Simulation summary

DFT (r2SCAN) gives La_i in amorphous La2Si2O7 (charge +3, mean over cells) (remark: a learned potential made the glass) a q_Bader(La) at the migration saddle of 2.17 e, a total magnetic moment at the transition state of migration of 0.0 Bohr magnetons, a dNN(La) at the migration transition state of 2.27 Å and a host strain energy at the saddle point of the hop of 6.69 eV.